Computed values

- clean (111) surface of platinum, reaction Ru(EtCp)(NC4H4) → C11H12NRu* + H* (by C-H scission; Ru(EtCp)(NC4H4) = (ethylcyclopentadienyl)(pyrrolyl)ruthenium), 1.07 nm² supercell: optB88-vdW//r²SCAN+rVV10 (remark: r2SCAN+rVV10 missed its lab check on barriers; a lower, reacted state exists; its electronic state is in doubt) surface reaction barrier starting from the adsorbed state 0.38 eV
- Si(110) at 1 ML H coverage (one H on every top-layer Si), reaction MoCl5 → MoCl5* (in which the surface's Si-Si bond parts), 1.25 nm² supercell: rev-vdW-DF2//r²SCAN+rVV10 (remark: r2SCAN+rVV10 missed its lab check on barriers) surface reaction barrier starting from the adsorbed state 0.66 eV, transition-state level, with the zero of energy at the separated reactants 0.18 eV
- hydroxylated monoclinic HfO2(-111), with 2.3 terminal OH and 2.3 bridging OH per nm², reaction RuCp2 → Ru(C5H5)* + C5H5* (RuCp2 = bis(cyclopentadienyl)ruthenium), 1.31 nm² cell: ωB97M-V//r²SCAN+rVV10 (remark: r2SCAN+rVV10 missed its lab check on barriers; the adsorbed and transition states count from slightly different forms of the surface) surface reaction barrier starting from the adsorbed state 2.16 eV
- Si0.5Ge0.5(100)-(2×1), with one H on each dimer atom, reaction MoO2Cl2 → MoO2Cl2* (in which the surface's Ge-Si bond parts), 1.22 nm² cell: optB88-vdW//r²SCAN+rVV10 (remark: r2SCAN+rVV10 missed its lab check on barriers; a spin crossing wasn't calculated; one random arrangement of the alloy) surface reaction barrier starting from the adsorbed state 0.90 eV, transition-state level, with the zero of energy at the separated reactants 0.37 eV
- bare TiN(100), reaction NiCp2 → Ni(C5H5)* + C5H5* (NiCp2 = bis(cyclopentadienyl)nickel) at a full inhibitor layer of aniline (bound by aniline → C6H6N* + ½ H2; 4.5 per nm²), 1.78 nm² cell: rev-vdW-DF2//r²SCAN+rVV10 (remark: not checked against measurements; from a constrained structure, not a true saddle; its electronic state is in doubt) surface reaction barrier starting from the adsorbed state 7.89 eV
- amorphous InGaZnO4 with 6.9 OH per nm², reaction Hf(NEtMe)4 → Hf(NEtMe)3* + NEtMe* (Hf(NEtMe)4 = tetrakis(ethylmethylamido)hafnium), 2.33 nm² cell: HSE06-D3(BJ)//r²SCAN+rVV10 (remark: r2SCAN+rVV10 missed its lab check on barriers; a higher saddle may lie on the way; a lower path may exist; includes a rearrangement of the surface; one patch of a glass that a learned potential made; the adsorbed molecule has a nearly broken bond; the slab has a lower form) surface reaction barrier starting from the adsorbed state 1.07 eV
- Cu2O(100) with 5.6 bridging OH per nm² (a model of copper's native oxide), carrying the product of O-H* + Mo(NtBu)2(NMe2)2 → O-Mo(NtBu)2(NMe2)* + HNMe2, reaction Mo(NtBu)2(NMe2)* + H2 → MoH(NtBu)(NHtBu)(NMe2)*, 1.43 nm² supercell: r²SCAN+rVV10 (remark: not checked against measurements; a higher saddle may lie on the way) surface reaction barrier starting from the adsorbed state 0.75 eV, transition-state level, with the zero of energy at the separated reactants 0.65 eV
- O-MoO2Br*-bearing hydroxylated monoclinic ZrO2(-111) (4.5 bridging OH per nm²), from O-H* + MoO2Br2 → O-MoO2Br* + HBr, reaction MoO2Br* + H2 → MoHOBr(OH)*, 1.33 nm² supercell: HSE06-D3(BJ)//r²SCAN+rVV10 (remark: not checked against measurements) surface reaction barrier starting from the adsorbed state 1.70 eV, transition-state level, with the zero of energy at the separated reactants 1.50 eV, ΔE_rxn (separated reactants → adsorbed products) 0.18 eV
- clean (0001) surface of ruthenium, reaction Hf(NEtMe)4 → C12H31HfN4* + H* (by C-H scission; Hf(NEtMe)4 = tetrakis(ethylmethylamido)hafnium) at a full inhibitor layer of pyridine (bound by pyridine → pyridine*; 2.5 per nm²), 1.57 nm² supercell: rev-vdW-DF2//r²SCAN+rVV10 (remark: not checked against measurements; the inhibitors move aside, over an unknown barrier) surface reaction barrier starting from the adsorbed state 1.16 eV
- amorphous MoO3 with 4.1 OH per nm² (a model of molybdenum's native oxide), reaction C4H12NOSi* + H2 → C4H13NOSi + H* at a full inhibitor layer of bis(dimethylamino)dimethylsilane (bound by SiMe2(NMe2)2 + H* → SiC4H12N* + C2H7N; 2.0 per nm²), 1.46 nm² cell: HSE06-D3(BJ)//r²SCAN+rVV10 (remark: r2SCAN+rVV10 missed its lab check on layers' densities and losses; one patch of a glass that a learned potential made) surface reaction barrier starting from the adsorbed state 2.05 eV, transition-state level, with the zero of energy at the separated reactants 1.90 eV, ΔE_rxn (separated reactants → adsorbed products) 0.49 eV, reaction energy from the separated reactants to the separated products 2.12 eV, E_des of the gaseous product 1.63 eV
- β-Si3N4(0001) with 6.0 OH and 6.0 NH per nm², carrying the product of O-H* + Mo(PhEt)2 → O-Mo(PhEt)(PhEt·H)*, reaction Mo(PhEt)(PhEt·H)* + H2 → Mo(PhEt·H)(H2)* + PhEt (with the co-reactant's H-H bond parted), 1.50 nm² supercell: ωB97M-V//r²SCAN+rVV10 (remark: not checked against measurements; a lower path may exist; from a constrained structure, not a true saddle; the products lie above the transition state; the reference surface relaxed to a lower form; the slab has a lower form; the surface rearranged as it relaxed) surface reaction barrier starting from the adsorbed state 1.18 eV, transition-state level, with the zero of energy at the separated reactants 1.09 eV
- amorphous SiO2 after drying, with exposed, strained Si and a free OH coverage of 1.4 per nm², reaction O-H* + Hf(MeCp)2Me(OMe) → O-Hf(MeCp)2Me* + MeOH (Hf(MeCp)2Me(OMe) = methoxo(methyl)bis(methylcyclopentadienyl)hafnium), 1.45 nm² supercell: r²SCAN+rVV10 (remark: this method missed its lab check on barriers; one patch of a glass that a learned potential made; the slab has a lower form) surface reaction barrier starting from the adsorbed state 1.51 eV, transition-state level, with the zero of energy at the separated reactants -0.65 eV
- (0001) face of 4H-SiC with a single hydrogen atom on every outermost silicon, reaction Si-H* + Hf(NEtMe)4 → Si-NEtMe* + HfH(NEtMe)3 (Hf(NEtMe)4 = tetrakis(ethylmethylamido)hafnium), 1.56 nm² supercell: r²SCAN+rVV10 (remark: this method missed its lab check on barriers; a lower path may exist; on the hexagonally stacked one of this polytype's two terraces) surface reaction barrier starting from the adsorbed state 2.57 eV, transition-state level, with the zero of energy at the separated reactants 1.92 eV
- bare W(110), reaction MoCl5 → MoCl4* + Cl* at a full inhibitor layer of imidazole (bound by imidazole → C3H3N2* + ½ H2; 6.1 per nm²), 1.48 nm² cell: rev-vdW-DF2//r²SCAN+rVV10 (remark: not checked against measurements; the adsorbed precursor is ionized, so this holds only at about one per cell; the inhibitors move aside, over an unknown barrier) surface reaction barrier starting from the adsorbed state 1.65 eV
- amorphous Al2O3 with 7.2 F per nm², reaction F* + Hf(NEtMe)4 → NEtMe* + HfF(NEtMe)3 (Hf(NEtMe)4 = tetrakis(ethylmethylamido)hafnium), 2.22 nm² cell: rev-vdW-DF2//r²SCAN+rVV10 (remark: r2SCAN+rVV10 missed its lab check on barriers; a lower path may exist; includes a rearrangement of the surface; one patch of a glass that a learned potential made; the saddle may be that of another motion; the slab has a lower form) surface reaction barrier starting from the adsorbed state 2.54 eV
- H-capped germanium (100)-(2×1) surface, one H on each atom of the dimers, reaction Ge-H* + MoOCl4 → Ge-(MoOCl4·H)*, 1.28 nm² supercell: HSE06-D3(BJ)//r²SCAN+rVV10 (remark: r2SCAN+rVV10 missed its lab check on barriers; a higher saddle may lie on the way; an electron probably moves on adsorption; its electronic state is in doubt) surface reaction barrier starting from the adsorbed state 1.11 eV
- bare C54-TiSi2(001), reaction Ru(PhEt)(Et-chd) → Ru(PhEt)* + Et-chd* (with further changes of bonds; Ru(PhEt)(Et-chd) = (1-ethyl-1,4-cyclohexadiene)(ethylbenzene)ruthenium), 1.57 nm² cell: r²SCAN+rVV10 (remark: this method missed its lab check on barriers; a higher saddle may lie on the way; crowded by its periodic images; other bonds change too; the adsorbed molecule has a nearly broken bond; the saddle may be that of another motion; the slab has a lower form) surface reaction barrier starting from the adsorbed state 0.39 eV
- clean NiAl(110), reaction Hf(NEtMe)4 → Hf(NEtMe)3* + NEtMe* (Hf(NEtMe)4 = tetrakis(ethylmethylamido)hafnium), 0.92 nm² supercell: r²SCAN+rVV10 (remark: this method missed its lab check on barriers; crowded by its periodic images) surface reaction barrier starting from the adsorbed state 0.54 eV, transition-state level, with the zero of energy at the separated reactants -1.66 eV
- clean (111) surface of rhodium, reaction Hf(NMe2)4 → C8H23HfN4* + H* (by C-H scission; Hf(NMe2)4 = tetrakis(dimethylamido)hafnium), 0.99 nm² supercell: RPBE//r²SCAN+rVV10 (remark: r2SCAN+rVV10 missed its lab check on barriers; crowded by its periodic images; its electronic state is in doubt; r2SCAN+rVV10's magnetism here may be an artefact) surface reaction barrier starting from the adsorbed state 0.55 eV, transition-state level, with the zero of energy at the separated reactants 0.87 eV
- amorphous WO3 with 4.1 OH/nm² (model of the native oxide on W), reaction O-H* + Ru(chd)(CO)3 → O-Ru(CO)3(chd·H)* (Ru(chd)(CO)3 = tricarbonyl(1,3-cyclohexadiene)ruthenium), 1.46 nm² supercell: rev-vdW-DF2//r²SCAN+rVV10 (remark: r2SCAN+rVV10 missed its lab check on barriers; a higher saddle may lie on the way; one patch of a glass that a learned potential made) surface reaction barrier starting from the adsorbed state 0.72 eV, transition-state level, with the zero of energy at the separated reactants 0.08 eV
- wurtzite CoO(0001) with 5.7 bridging OH per nm² (a model of cobalt's native oxide), carrying the product of Mo(CO)6 → Mo(CO)5* + CO, reaction Mo(CO)5* + H2 → Mo(CO)4(H2)* + CO, 1.40 nm² supercell: r²SCAN+rVV10 (remark: not checked against measurements; a lower path may exist; the ligand could probably leave far faster unaided) surface reaction barrier starting from the adsorbed state 0.72 eV, transition-state level, with the zero of energy at the separated reactants 0.59 eV
- bare β-Mo2N(001), reaction SiMe3(NMe2) → C5H14NSi* + H* (by C-H scission, on the surface's metal atoms; SiMe3(NMe2) = (dimethylamino)trimethylsilane), 1.44 nm² cell: RPBE//r²SCAN+rVV10 (remark: r2SCAN+rVV10 missed its lab check on barriers; its electronic state is in doubt; r2SCAN+rVV10's magnetism here may be an artefact; the slab has a lower form) surface reaction barrier starting from the adsorbed state 0.69 eV, transition-state level, with the zero of energy at the separated reactants 1.21 eV
- pristine W-terminated WC(0001) surface, reaction Ru(dmbd)(CO)3 → Ru(dmbd)(CO)2* + CO* (Ru(dmbd)(CO)3 = tricarbonyl(2,3-dimethylbutadiene)ruthenium), 0.88 nm² supercell: optB88-vdW//r²SCAN+rVV10 (remark: r2SCAN+rVV10 missed its lab check on barriers; a lower path may exist; other bonds change too) surface reaction barrier starting from the adsorbed state 0.69 eV, transition-state level, with the zero of energy at the separated reactants -4.30 eV